r2SCAN predicts that rhombohedral BeHg<sub>2</sub>Te<sub>5</sub>Zn<sub>2</sub> in R3m has a lowest q = 0 optical phonon frequency ν<sub>opt</sub> (minus sign if imaginary) of 18.70 cm^-1.
SevenNet-l3i5 (machine-learned potential) gives hexagonal BiSbSc<sub>2</sub> in P6<sub>3</sub>/mmc a lowest q = 0 optical phonon frequency ν<sub>opt</sub> (minus sign if imaginary) of 47.35 cm^-1.
GFN1-xTB (tight binding) gives h-BN (uniaxial [11-20] strain of +1%, laterally clamped) a lowest q = 0 optical phonon frequency ν<sub>opt</sub> (minus sign if imaginary) of 11.27 cm^-1.
PBEsol gives Cd2SiGePAs3 in P1 (on the lattice of Zn2SiGePAs3) a lowest q = 0 optical phonon frequency ν<sub>opt</sub> (minus sign if imaginary) of 22.29 cm^-1.